DFT results

Mn2Fe3Ni2 (space group I4mm) (-3% biaxial strain in the (110) plane, other dimensions held) was studied in PBEsol (remark: doubtful), where its mean biaxial stress (tension positive) equals -15.77 GPa.

Within optB88-vdW, Sn2Ta2SSe7 (space group P3m1, #156) is found to have a calculated energy band gap of 0.0 eV.

Ag3PS4 (space group P-43m) was studied in vdW-DF-cx, where its longitudinal wave speed cL in a polycrystal equals 4.028 km s⁻¹, its shear sound speed (polycrystalline) equals 1.532 km s⁻¹ and its Debye temperature (elastic) equals 185.6 K.

Within PET-MAD-S 1.6 (machine-learned potential), B2SbAs (space group Cm, #8) (Cm ordered phase, 56% dissimilar pairs) is found to have an E_rel (reference: Cm ordering, 44% unlike pairs) of -8.329 meV/atom.